First-principles data

crystal, system, method, remark, result
bare Mo(110), "C atom (bonded to 3 F and C) of intact adsorbed CF3COOH, coverage 0.89 per nm²", PBEsol ΔSCF on r²SCAN+rVV10 geometries, "its lab check passed, but had no case like this", "core-level C 1s binding energy (from the Fermi level, calibrated to one measured line) 291.42 eV"
hydroxylated α-Al2O3(0001) termination with 15.3 μ-OH/nm², "C atom (in C13H17HfO; bonded to 3 H and C; C-C 1.49 Å) of the adsorbed product of the step O-H* + Hf(MeCp)2Me(OMe) → O-Hf(MeCp)2(OMe)* + CH4, areal coverage of 0.73 per square nanometer", HSE06 ΔSCF on r²SCAN+rVV10 geometries, "its lab check passed, but had no case like this; the product may have lower forms", "core-level C 1s binding energy (from the vacuum level of the adsorbate-free surface, calibrated to one measured line) 288.53 eV"
"gaseous tris(N,N'-diisopropylformamidinato)yttrium (Y(iPr-fmd)3)", "C atom (bonded to 3 H and C; one of 12 alike), gas phase, single molecule", HSE06 ΔSCF on r²SCAN+rVV10 geometries, "its lab check passed, but lacked some of these elements", "core-level C 1s binding energy (from the vacuum level, calibrated to one measured line) 289.88 eV; core-level C 1s binding-energy shift (relative to C bonded to 4 H in gaseous CH4) -0.96 eV"
a-SiO2 (4.1 Si-CH3/nm²), "C atom (in CHF2; bonded to H and 2 F, and to C of the surface) of reacted CF2 (turned into CHF2 (with H from the slab, on C)), areal coverage of 0.69 per square nanometer", HSE06 ΔSCF on r²SCAN+rVV10 geometries, "its lab check passed, but had no case like this; one small patch, and a learned potential made the glass; other products may be lower", "core-level C 1s binding energy (from the vacuum level of the adsorbate-free surface, calibrated to one measured line) 294.73 eV"
"bare CoSi2(111), ending in a Si-Co-Si trilayer", "C atom (bonded to 3 F and C; 2.9 Å above the adsorbate-free surface's top heavy atom) of intact adsorbed hexafluoroacetylacetone (enol), coverage 0.91 per nm²", r²SCAN ΔSCF on r²SCAN+rVV10 geometries, "its lab check passed, but had no case like this", "core-level C 1s binding energy (from the Fermi level, calibrated to one measured line) 291.21 eV"
adsorbate-free Ru(0001), "C atom (bonded to H and 2 C, and to 2 Ru of the surface; one of 2 alike) of intact adsorbed Pt(MeCp)Me3, areal coverage of 0.99 per square nanometer", RPBE ΔSCF on r²SCAN+rVV10 geometries, "its lab check passed, but had no case like this; partly dissociated, with a bond stretched by over 18%; at best metastable, as a reacted form is lower", "core-level C 1s binding energy (from the Fermi level, calibrated to one measured line) 284.55 eV"
clean Si(100)-p(2×2) surface with asymmetric dimers, "C atom (bonded to H and 2 C) of intact adsorbed acetylacetone (enol), areal coverage of 0.85 per square nanometer", HSE06 ΔSCF on r²SCAN+rVV10 geometries, "at best metastable, as a reacted form is lower", "core-level C 1s binding energy (from the vacuum level of the adsorbate-free surface, calibrated to one measured line) 289.01 eV"
SiO2 on (11-20) 4H-SiC, mean line of the regular C atoms inside the 4H-SiC in a stack, PBEsol ΔSCF on HSE06 geometries, one small model of the interface, "core-level C 1s binding energy (from the valence band maximum of 4H-SiC, calibrated to one measured line) 282.27 eV"